DFT results

Q: What does LAK ΔSCF on r2SCAN geometries give for a Hf atom (bonded to 5 O at 2.02 to 2.33 Å and 1 Al at 2.99 Å; 2.6 Å into the monoclinic HfO2(001) from the electrode's outer plane) in a stack of Ti<sub>3</sub>AlC–monoclinic HfO<sub>2</sub>–Ti<sub>3</sub>AlC junction with all three layers (001)-oriented (remark: atoms' shifts narrowly missed their lab check; one small model of the interface; the stack's own moments are left out; a final state screened by an electron from the metal, up to 1 eV under the poorly screened one; the oxide's binding energies are probably too high)?
A: The Hf 4f core-level shift relative to the free HfF<sub>4</sub> molecule (solid BE from E<sub>F</sub>, molecular BE from E<sub>vac</sub>) is -8.69 eV.

Q: What does r2SCAN ΔSCF give for a Hf atom (bonded to 7 O at 2.04 to 2.27 Å; bonded to the added O; 3.2 Å into the amorphous HfO2 from the electrode's outer plane) at interstitial O (1.5 Å into the amorphous HfO2 from the electrode's outer plane) in a stack of TiN(001)/a-HfO<sub>2</sub>/TiN(001) (+5.2 O/nm²) (remark: atoms' shifts narrowly missed their lab check; one small model of the interface; the stack has a lower, rebuilt form; includes a wider rearrangement of the stack; atoms move off their sites; the oxide's binding energies are probably too high)?
A: The Hf 4f core-level shift relative to the free HfF<sub>4</sub> molecule (solid BE from E<sub>F</sub>, molecular BE from E<sub>vac</sub>) is -9.06 eV.

Task: estimate the r2SCAN ΔSCF result for a Hf atom (bonded to 7 O at 2.04 to 2.38 Å and 1 N at 2.36 Å; 2.5 Å into the amorphous HfO2 from the electrode's outer plane) in a stack of TaN(001)/a-HfO<sub>2</sub>/TaN(001) (+4.8 O/nm²) (remark: atoms' shifts narrowly missed their lab check; one small model of the interface; the stack has a lower, rebuilt form; a final state screened by an electron from the metal, up to 1 eV under the poorly screened one; the oxide's binding energies are probably too high).
Answer: Hf 4f core-level shift relative to the free HfF<sub>4</sub> molecule (solid BE from E<sub>F</sub>, molecular BE from E<sub>vac</sub>) -8.23 eV

Q: What does PBEsol ΔSCF on HSE06 geometries give for the mean line of the regular Hf atoms inside the amorphous HfO2 in a stack of HfO<sub>2</sub> on Si(110) with an interfacial SiO<sub>2</sub> layer (remark: one small model of the interface)?
A: The difference of the Hf 4f binding energy from that of gaseous HfF4 (the solid's counted from the valence band maximum of Si, and the gas's from the vacuum level) is -8.36 eV.

Q: What does PBEsol ΔSCF on r2SCAN geometries give for a Hf atom (bonded to 6 O at 2.04 to 2.32 Å and 1 Pt at 3.44 Å; 3.3 Å into the amorphous HfO2 from the electrode's outer plane) in a stack of amorphous HfO2 between Pt(111) electrodes (remark: atoms' shifts narrowly missed their lab check; one small model of the interface; the stack has a lower, rebuilt form; the oxide's binding energies are probably too high)?
A: The Hf 4f core-level shift relative to the free HfF<sub>4</sub> molecule (solid BE from E<sub>F</sub>, molecular BE from E<sub>vac</sub>) is -9.16 eV.

Q: What does r2SCAN ΔSCF give for a Hf atom (bonded to 6 O at 2.07 to 2.25 Å; 2.6 Å into the orthorhombic Hf0.5Zr0.5O2 from the electrode's outer plane that the polarization points towards) in a stack of orthorhombic Hf0.5Zr0.5O2 between W(001) electrodes (remark: atoms' shifts narrowly missed their lab check; one small model of the interface; a final state screened by an electron from the metal, up to 1 eV under the poorly screened one; the oxide's binding energies are probably too high)?
A: The Hf 4f core-level shift relative to the free HfF<sub>4</sub> molecule (solid BE from E<sub>F</sub>, molecular BE from E<sub>vac</sub>) is -8.93 eV.

Q: What does r2SCAN ΔSCF on HSE06 geometries give for the mean line of the regular Hf atoms inside the orthorhombic HfO2 in a stack of (100)-oriented orthorhombic HfO<sub>2</sub> on amorphous SiO<sub>2</sub> (remark: one small model of the interface)?
A: The difference of the Hf 4f binding energy from that of gaseous HfF4 (the solid's counted from the valence band maximum of orthorhombic HfO2, and the gas's from the vacuum level) is -10.83 eV.

Task: estimate the r2SCAN ΔSCF result for a Hf atom (bonded to 5 O at 2.03 to 2.33 Å and 2 W at 3.04 to 3.18 Å; 2.6 Å into the monoclinic HfO2(010) from the electrode's outer plane) in a stack of monoclinic HfO2(010) between W(110) electrodes (remark: atoms' shifts narrowly missed their lab check; one small model of the interface; a final state screened by an electron from the metal, up to 1 eV under the poorly screened one; the oxide's binding energies are probably too high).
Answer: Hf 4f core-level shift relative to the free HfF<sub>4</sub> molecule (solid BE from E<sub>F</sub>, molecular BE from E<sub>vac</sub>) -9.40 eV

Q: What does PBEsol ΔSCF on r2SCAN geometries give for a Hf atom (bonded to 6 O at 2.02 to 2.24 Å and 1 C at 2.74 Å; 2.8 Å into the monoclinic HfO2(001) from the electrode's outer plane) in a stack of monoclinic HfO2(001) between TaC(001) electrodes (remark: atoms' shifts narrowly missed their lab check; one small model of the interface; a final state screened by an electron from the metal, up to 1 eV under the poorly screened one; the oxide's binding energies are probably too high)?
A: The Hf 4f core-level shift relative to the free HfF<sub>4</sub> molecule (solid BE from E<sub>F</sub>, molecular BE from E<sub>vac</sub>) is -8.30 eV.

Q: What does r2SCAN ΔSCF give for a Hf atom (bonded to 5 O at 2.00 to 2.46 Å and 1 Mo at 3.46 Å; 2.5 Å into the monoclinic HfO2(010) from the electrode's outer plane) in a stack of monoclinic HfO2(010) between Mo(110) electrodes (remark: atoms' shifts narrowly missed their lab check; one small model of the interface; a final state screened by an electron from the metal, up to 1 eV under the poorly screened one; the oxide's binding energies are probably too high)?
A: The Hf 4f core-level shift relative to the free HfF<sub>4</sub> molecule (solid BE from E<sub>F</sub>, molecular BE from E<sub>vac</sub>) is -9.44 eV.

Q: What does PBEsol ΔSCF on r2SCAN geometries give for a Hf atom (bonded to 5 O at 2.02 to 2.19 Å, 1 F at 2.14 Å and 1 N at 2.19 Å; bonded to the added F; 2.2 Å into the amorphous HfO2 from the electrode's outer plane) at interstitial F (1.8 Å into the amorphous HfO2 from the electrode's outer plane) in a stack of amorphous HfO<sub>2</sub>/amorphous SiO<sub>2</sub> stack sandwiched between TiN(001) electrodes with 1.7 additional oxygen atoms/nm² (remark: atoms' shifts narrowly missed their lab check; one small model of the interface; includes a wider rearrangement of the stack; a final state screened by an electron from the metal, up to 1 eV under the poorly screened one; the oxide's binding energies are probably too high)?
A: The Hf 4f core-level shift relative to the free HfF<sub>4</sub> molecule (solid BE from E<sub>F</sub>, molecular BE from E<sub>vac</sub>) is -8.69 eV.

Q: What does HSE06 ΔSCF give for the mean line of the regular Hf atoms inside the orthorhombic Hf0.5Zr0.5O2 in a stack of (100)-oriented orthorhombic Hf<sub>0.5</sub>Zr<sub>0.5</sub>O<sub>2</sub> on amorphous SiO<sub>2</sub> (remark: one small model of the interface; the alloy is an ordered stand-in)?
A: The difference of the Hf 4f binding energy from that of gaseous HfF4 (the solid's counted from the valence band maximum of orthorhombic Hf0.5Zr0.5O2, and the gas's from the vacuum level) is -11.66 eV.

Task: estimate the r2SCAN ΔSCF result for a Hf atom (bonded to 5 O at 2.01 to 2.22 Å and 1 Ti at 3.46 Å; 2.8 Å into the orthorhombic Hf0.5Zr0.5O2 from the electrode's outer plane that the polarization points away from) in a stack of o-Hf<sub>0.5</sub>Zr<sub>0.5</sub>O<sub>2</sub> layer with a TiN(111) electrode on each side (remark: atoms' shifts narrowly missed their lab check; one small model of the interface; the stack's own moments are left out; a final state screened by an electron from the metal, up to 1 eV under the poorly screened one; the oxide's binding energies are probably too high).
Answer: Hf 4f core-level shift relative to the free HfF<sub>4</sub> molecule (solid BE from E<sub>F</sub>, molecular BE from E<sub>vac</sub>) -9.05 eV